Calculated properties

r²SCAN run on In₄SbAs₃(2 1 0) (Pmn2₁) finished: surface energy = 0.45 J/m2
r²SCAN run on sodium vanadium oxide Na₃VO₄ (P1̄), (1 0 1̄) facet finished: surface energy = 0.48 J/m2
r²SCAN run on intermetallic CoAg₆Al₂(1 0 9) (I4/mmm) finished: surface energy = 1.17 J/m2
r²SCAN run on zinc blende BP(3 3 1) (F4̄3m) (remark: may be polar) finished: surface energy = 2.41 J/m2
r²SCAN run on 2H Cu₃Al martensite(1 0 2) finished: surface energy = 1.62 J/m2
r2SCAN+rVV10 run on Na₃SbO(2 0 1̄) (Cm) finished: surface energy = 0.36 J/m2
r2SCAN+rVV10 run on B₃AsP₂(1 1 1̄) (Cc) (remark: may be polar) finished: surface energy = 2.10 J/m2
r2SCAN+rVV10 run on LaSbTe(0 0 1) (P4/nmm) finished: surface energy = 0.48 J/m2
r²SCAN run on BeZnGe₂As₄(1 0 0) (Pc) finished: surface energy = 0.68 J/m2
r2SCAN+U+rVV10 run on thallium titanium oxide Tl₂Ti₅O₁₁ (C2/m), (1 0 0) facet finished: surface energy = 0.21 J/m2
r²SCAN run on lanthanum scandium gallium oxide La₂ScGaO₆ (P2₁/c), (2 0 1) facet finished: surface energy = 1.33 J/m2
r²SCAN run on barium cadmium germanide Ba₄Cd₄Ge₁₉ (I4̄3m), (1 0 0) facet finished: surface energy = 0.65 J/m2
r2SCAN+rVV10 run on rubidium bismuth sulfide RbBiS₂ (R3̄m), (101̄7) facet finished: surface energy = 0.43 J/m2
r2SCAN+rVV10 run on LiNbSeS(1 0 0) (Pnma) finished: surface energy = 0.71 J/m2
r2SCAN+rVV10 run on RbScTe2 (P63/mmc), (10-10) surface finished: surface energy = 0.45 J/m2
r2SCAN+rVV10 run on GaAl3Te6 (P1), (1-20) surface finished: surface energy = 0.48 J/m2
r²SCAN run on lutetium bismuth oxide LuBi₃O₆ (I4̄2m), (1 1 0) facet finished: surface energy = 0.74 J/m2
r²SCAN run on Ti5TaO3 (P31m), (11-22) surface finished: surface energy = 1.92 J/m2
r2SCAN+rVV10 run on body-centered cubic Ta(2 1 1) finished: surface energy = 3.25 J/m2 [measured: Ta (Im-3m): mean surface energy = 2.5 J/m² (solid at melting point)]
r²SCAN run on Ti₃B₈O₆N₈(0001) (P3) finished: surface energy = 0.04 J/m2
r²SCAN run on CaY₇Ag₂GeSi₆As₃(1 0 1̄) (Cm) finished: surface energy = 1.08 J/m2
r²SCAN run on erbium tungsten nitride Er₃WN₃ (P4/nmm), (0 0 1) facet finished: surface energy = 1.30 J/m2
r²SCAN run on MnGaO3 (Ibca), (111) surface finished: surface energy = 0.97 J/m2
r2SCAN+rVV10 run on bismuth nickel selenide BiNiSe (Pmn2₁), (1 1 0) facet finished: surface energy = 0.65 J/m2
r²SCAN run on Nb₆Ni₁₆Ge₃As₄(101̄1) (R3̄m), NM calculation finished: surface energy = 1.86 J/m2
r2SCAN+rVV10 run on barium bismuth oxide Ba₇Bi₂O₁₂ (R32), (101̄1) facet finished: surface energy = 0.93 J/m2
r2SCAN+rVV10 run on intermetallic Pd₇PtIn₂Al₂(0 0 1) (Pm) finished: surface energy = 1.57 J/m2
r²SCAN run on titanium cobalt germanide Ti₄Co₇Ge (P3̄m1), (011̄2) facet finished: surface energy = 2.22 J/m2
r2SCAN+rVV10 run on tantalum cobalt aluminum antimonide Ta₂Co₂AlSb (I4̄2d), (1 0 3) facet, NM calculation finished: surface energy = 2.83 J/m2
r²SCAN run on intermetallic ZrIr₂Zn(0 0 1) (P4/mmm) finished: surface energy = 2.35 J/m2
r2SCAN+rVV10 run on MgAlSbTe(1 2 2) (Pmn2₁) finished: surface energy = 0.59 J/m2
r²SCAN run on AgZnAsO₄(0001) (P6₃) (remark: may be polar) finished: surface energy = 0.55 J/m2